compound; system; method; remark; thermochemical threshold at 0 K [eV]
gas-phase dissociative ionization e⁻ + CH2OMe → HCHO⁺ + CH3 + 2 e⁻; parent molecule: methoxymethyl radical; B2GP-PLYP-D3(BJ)//ωB97X-D3(BJ); not checked against measurements; 11.15
the gas-phase dissociative electron attachment e⁻ + BF3(py) → BF2(py) + F⁻; py: pyridine; B2GP-PLYP-D3(BJ)//ωB97X-D3(BJ); not checked against measurements; 2.52
gas-phase dissociative electron attachment e⁻ + MoF5(NHMe) → MoF4(NHMe)⁻ + F; -; r2SCAN-D4//ωB97X-D3(BJ); not checked against measurements; 1.64
gas-phase dissociative ionization e⁻ + Nb(O)Me2 → Nb(O)Me + CH3⁺ + 2 e⁻; -; ωB97M-V//ωB97X-D3(BJ); not checked against measurements; 12.74
polar dissociation of an isolated AlF(NH2) molecule to AlF⁺ and NH2⁻ by electron impact; -; B2GP-PLYP-D3(BJ)//ωB97X-D3(BJ); not checked against measurements; 11.30
gas-phase dissociative electron attachment e⁻ + CH3CHFCH3 → iPr + F⁻; parent molecule: 2-fluoropropane; r2SCAN-D4//ωB97X-D3(BJ); not checked against measurements; 1.42
the gas-phase dissociative ionization e⁻ + AlOCl2 → AlOCl⁺ + Cl + 2 e⁻; -; CCSD(T)//ωB97X-D3(BJ); not checked against measurements; 13.20
electron-induced fragmentation of gas-phase OsI into I⁺, a neutral osmium atom and 2 outgoing electrons; -; ωB97M-V//ωB97X-D3(BJ); "not checked against measurements; includes a large, rough spin-orbit shift"; 12.65